formula & space group & functional & result \\
\hline
orthorhombic SrPtAs$_2$O$_5$ & Pnma & DFT (r2SCAN) & density 5.83 g/cm³; energy above competing phases 42 meV/atom; cohesive energy 4.76 eV/atom \\
monoclinic CaAl$_2$O$_4$ & P2$_1$/m & hybrid DFT (HSE06) & calculated least direct gap 6.91 eV \\
(110) tetragonal FeCo$_4$Ga$_3$ surface & P4/mmm & DFT (r2SCAN) & surface energy 1.80 J/m2 \\
tetragonal InSn$_2$Sb & I$\bar{4}$2d & r2SCAN+rVV10 & volume 35.2 Å³/atom \\
B20 PtAl & P213 & DFT (r2SCAN) & shear modulus 83 GPa; Young's modulus 219 GPa \\
rhombohedral NiAs$_2$S$_4$ & R$\bar{3}$m & r2SCAN+rVV10 & density 4.34 g/cm³; energy above competing phases 97 meV/atom; cohesive energy 3.53 eV/atom \\
trigonal Ti$_7$Nb$_2$Mn$_{12}$AlSn$_2$ & P$\bar{3}$m1 & DFT (r2SCAN) & calculated band gap 0.00 eV \\
trigonal Li$_7$MgMn$_6$S$_7$Br$_7$ & P3 & r2SCAN+U+rVV10 & bulk modulus 39 GPa \\
CoHfSnO6 & P321 & r2SCAN+U+rVV10 & largest atomic moment 0.97 μB \\
monoclinic Sr$_6$CaTa$_4$V$_2$O$_{21}$ & C2 & DFT (r2SCAN) & formation energy -3.22 eV/atom \\
monoclinic Y$_2$MoO$_5$(O$_2$) & P2$_1$ & r2SCAN+rVV10 & density 5.18 g/cm³; energy above competing phases 65 meV/atom; cohesive energy 6.34 eV/atom \\
(10$\bar{1}$1) trigonal Li$_5$GaS$_4$ surface & P3$_1$21 & DFT (r2SCAN) & surface energy 0.35 J/m2 \\